| formula | case | method | remark | effective CN of O | average length of bonds to O [Å] |
|---|---|---|---|---|---|
| Hf0.5Zr0.5O2 + 9.38 at.% Ce (cation basis), orthorhombic Pbca, antipolar | fully relaxed, single Zr15Hf14Ce3O64 SQS | r²SCAN+rVV10 | - | 3.4 | 2.152 |
| polar orthorhombic ZrO2 (space group Pca2_1) with 3.12% of the cations replaced by Sc and 3.12% by V | fully relaxed, single Zr30ScVO64 SQS | r²SCAN+rVV10 | - | 3.3 | 2.125 |
| polar orthorhombic (Pca21) Hf0.5Zr0.5O2 with Gd on 12.5% of the cation sites and compensating vacancies on 3.12% of the O sites | (111) film at +2% biaxial strain, one quasi-random Hf14Zr14Gd4O62 cell | r²SCAN+rVV10 | the polar phase is strongly distorted | 3.3 | 2.156 |
| Hf0.5Zr0.5O2 + 6.25 at.% Ti (cation basis), orthorhombic Pbca, antipolar | in-plane cell vectors of the polar phase's (001) plane scaled by +1% biaxial strain, own orientation of lowest energy, one special quasi-random Hf15Zr15Ti2O64 cell | r²SCAN+rVV10 | - | 3.4 | 2.136 |